According to rev-vdW-DF2//r2SCAN+rVV10, the reaction HCl(g) → Cl(surface) + 1/2 H2(g) on originally adsorbate-free Ge(100) with buckled dimer rows in p(2×2) order, with 6.3 Cl nm⁻² added by adsorption (1.28 nm² cell) (remark: r2SCAN+rVV10 missed its lab check on metals) has a mean energy of reaction for building up this coverage from zero of -1.10 eV.
According to PBEsol on rescaled r2SCAN geometries (VASP), Si_C at the (0001) double Shockley stacking fault (2SSF) of type (6,2) in SiC in P63mc (4H polytype, Zhdanov numbers counted towards the Si face, charge 0, relative to its cubic site in the bulk) (remark: not checked against measurements) has a segregation energy in a cubic-stacked layer 0.9 Å from the fault centre towards the cation face of 0.033 eV, a segregation energy E_seg (negative if favorable) in locally cubic stacking, 1.6 Å from the fault center on the anion-face side of 0.032 eV and a segregation energy E_seg (negative if favorable) in locally cubic stacking, 4.1 Å from the fault center on the anion-face side of 0.022 eV.
According to scalar-relativistic ωB97M-V, an isolated neutral K–W atom pair (lowest electronic state found, relative to the separate atoms) (remark: not checked against measurements; lacks spin-orbit coupling, which matters here) has an interaction energy at a separation of 2.8 Å of -1.141 eV.
According to transition-state theory on HSE06-D3(BJ)//r2SCAN+rVV10, the reaction [C2H5O]* + Ru(tmm)(CO)3 → [C2H5O]Ru(tmm)(CO)2* + CO (Ru(tmm)(CO)3 = tricarbonyl(trimethylenemethane)ruthenium) at a full inhibitor layer of ethanol (bound by EtOH + OH* → C2H5O* + H2O; 5.9 per nm²), less one molecule per cell, on amorphous HfO2 surface with an OH density of 6.7 nm⁻² (1.19 nm² cell, gas at 10 Pa) (remark: not checked against measurements; a higher saddle may lie on the way; from a constrained structure, not a true saddle; one patch of a glass that a learned potential made; the constraint may raise the top; with estimated vibrations) has a log10 of the surface reaction rate constant relative to the adsorbed state, k in s⁻¹, T = 250 °C of -20.0.